Crystal & System & Method & Remark & Result \\
\hline
one added water molecule (whole or as two hydroxyls) in amorphous In-Ga oxide (In:Ga = 1:2) & at a site beside a void where it rests at charge 0 as two hydroxyls, with O bonded to Ga at 1.84 Å, Ga at 1.94 Å, and O bonded to Ga at 1.93 Å, Ga at 2.01 Å & HSE06 & a learned potential made the glass; not checked against measurements, and a related check on crystals missed; one site in one model & energy of the hydroxyl pair with respect to the undissociated molecule -0.92 eV \\
gas-phase reaction TiH(OEt)3 → Ti(OEt)2 + EtOH & - & CCSD(T)//PBE0-D3(BJ) & not checked against measurements & enthalpy of reaction at 298 K 290.3 kJ mol⁻¹ \\
non-crystalline SiOCN with 11 atom % H (represented by Si40O40N18C10H14) & reaction Si-N + HCl → Si-Cl + H-N of one molecule with one Si-N bond, single representative bond, d(Si–N) = 1.74 Å, attacked Si bonded to 3 O + 1 N, leaving N to 1 H + 2 Si at 107° and 139° from the bond & PBE0-D3(BJ) on r2SCAN+rVV10 geometries & not checked against measurements; the glass is a bond-switching model & pre-reactive complex energy relative to the separated reactants (free molecule and empty glass) -0.50 eV \\
hydrolytic Si–N scission by the acid H3O⁺(aq) in a Si(NHSiH3)2(NH2)-NH2 cluster representing silicon nitride & associative pathway, 3 additional explicit waters, etchant concentration 1 mol/L & ωB97M-V/C-PCM//B3LYP-D4 & this method missed its lab check; the vibrations don't confirm a saddle & relative Gibbs energy of TS1 (Si-O formation, 25 °C, separated reactants taken as zero) 0.7 kJ mol⁻¹ \\
amorphous HfO2 surface bearing 6.7 OH groups per nm² & reaction O-H* + Hf(MeCp)2Me(OMe) → O-Hf(MeCp)2(OMe)* + CH4 (Hf(MeCp)2Me(OMe) = methoxo(methyl)bis(methylcyclopentadienyl)hafnium) at a full inhibitor layer of acetic acid (bound by AcOH + OH* → C2H3O2* + H2O; 6.7 per nm²), less one molecule per cell,, in-plane cell area 1.19 nm², pressure of the gas 10 Pa & transition-state theory on rev-vdW-DF2//r2SCAN+rVV10 & not checked against measurements; a lower path may exist; a spectator ligand has slipped on or left its metal; a surface atom is drawn up, over an unknown barrier; an unconfirmed saddle; one patch of a glass that a learned potential made; with estimated vibrations & log10[k(250 °C)/s⁻¹] for the adsorbed precursor state reacting -7.0 \\
AlH(CH3)2I(ads) → Al(CH3)2I(ads) + H(ads) on Al-terminated Al3Ta(110) & - & optB88-vdW//rev-vdW-DF2 & the same calculation in rev-vdW-DF2 missed its lab check; the saddle is mainly another motion than the bond's breaking & E_TS − E_IS, with the adsorbed reactant as initial state 0.67 eV \\
CuAu-I Ga0.5Al0.5As & point defect Na(i), ordered alloy & HSE06 & a lower state may be missing; a further charge may be stable; this method missed its lab check & max. stable charge state q 1 e; lower limit of the stable charge states 0.00 e \\
reaction 2 Al(CH3CH(CH2)CH3)3(g) + Ni(acac)2(g) → Ni(s) + 2 Al(CH3CH(CH2)CH3)2(acac)(g) + 2 CH3C(CH2)CH3(g) + H2(g) & acac: acetylacetonate & ωB97M-V with measured sublimation enthalpies & this method missed its lab check & reaction enthalpy at 298 K -3.59 eV \\